Computed values

crystal  symmetry  system  functional  remark  result
Ba<sub>3</sub>HfTi<sub>2</sub>O<sub>9</sub>  P4mm  ε<sub>biax</sub> = -3.6% in the (001) plane, all other strains zero  GGA-PBE  -  energy relative to the unstrained cell 48.30 meV/atom; mean in-plane stress, positive in tension -16.70 GPa
Rb<sub>2</sub>Au<sub>2</sub>I<sub>5</sub>Cl  Cm  -1% biaxial strain parallel to (100)  GGA-PBEsol  -  energy relative to the unstrained cell 1.118 meV/atom; mean in-plane stress, positive in tension -0.462 GPa
Ru<sub>4</sub>GeSi<sub>3</sub>  R3  +3.6% biaxial strain parallel to (11-20)  PET-MAD-S 1.6+D3(BJ) (machine-learned potential)  -  energy relative to the unstrained cell 30.71 meV/atom; mean in-plane stress, positive in tension 10.14 GPa
hexagonal-diamond germanium  P6<sub>3</sub>/mmc  +2.4% biaxial strain parallel to (0001)  rev-vdW-DF2  -  energy relative to the unstrained cell 12.56 meV/atom; mean in-plane stress, positive in tension 3.356 GPa
Pd<sub>2</sub>GeSi  Pmc2<sub>1</sub>  -1% uniaxial strain parallel to [001]  GGA-PBEsol  -  energy relative to the unstrained cell 0.826 meV/atom; uniaxial stress, positive in tension -1.774 GPa
Cu<sub>2</sub>InGaO<sub>4</sub>  P-3m1  ε<sub>biax</sub> = +2.4% in the (0001) plane, all other strains zero  MACE-MPA-0+D3(BJ) (machine-learned potential)  -  energy relative to the unstrained cell 11.55 meV/atom; mean in-plane stress, positive in tension 5.864 GPa
ScIn<sub>3</sub>N<sub>4</sub>  Pm-3m  uniaxial [111] strain of +2.4%, laterally clamped  PET-MAD-S 1.6 (machine-learned potential)  -  energy relative to the unstrained cell 7.721 meV/atom; uniaxial stress, positive in tension 8.313 GPa
Sr<sub>2</sub>FeOsO<sub>6</sub>  Fm-3m  ε<sub>biax</sub> = +3% in the (111) plane, all other strains zero  PET-OMat-S (machine-learned potential)  -  energy relative to the unstrained cell 24.18 meV/atom; mean in-plane stress, positive in tension 9.751 GPa
GeSi<sub>3</sub>C<sub>4</sub>  P3m1  -1.5% uniaxial strain parallel to [0001]  PET-OMat-S+D3(BJ) (machine-learned potential)  -  energy relative to the unstrained cell 4.010 meV/atom; uniaxial stress, positive in tension -7.907 GPa
rubidium bromide  Pm-3m  -2% biaxial strain parallel to (001)  PET-OMat-S+D3(BJ) (machine-learned potential)  -  energy relative to the unstrained cell 3.626 meV/atom; mean in-plane stress, positive in tension -0.864 GPa
ZrTaNbN<sub>3</sub>  C2/c  +1% uniaxial strain parallel to [001]  CHGNet 0.3.0 (machine-learned potential)  -  energy relative to the unstrained cell 0.254 meV/atom; uniaxial stress, positive in tension 0.694 GPa
tungsten monocarbide  P6<sub>3</sub>mc  ε<sub>biax</sub> = +3.6% in the (0001) plane, all other strains zero  MACE-MPA-0 (machine-learned potential)  -  energy relative to the unstrained cell 63.01 meV/atom; mean in-plane stress, positive in tension 20.71 GPa
MnIrGa<sub>2</sub>  P4/mmm  +0.5% uniaxial strain parallel to [100]  PET-OMat-S (machine-learned potential)  -  energy relative to the unstrained cell 0.179 meV/atom; uniaxial stress, positive in tension 0.785 GPa
sodium niobium oxide  Amm2  -1% uniaxial strain parallel to [010]  PET-OMat-S (machine-learned potential)  -  energy relative to the unstrained cell 0.685 meV/atom; uniaxial stress, positive in tension -1.646 GPa
In<sub>3</sub>GaTe<sub>2</sub>Se<sub>2</sub>  F222  +2% uniaxial strain parallel to [001]  WC  -  energy relative to the unstrained cell 1.496 meV/atom; uniaxial stress, positive in tension 0.819 GPa
M'-yttrium orthotantalate  -  ε<sub>biax</sub> = -3.6% in the (001) plane, all other strains zero  GGA-PBEsol  doubtful  energy relative to the unstrained cell 40.27 meV/atom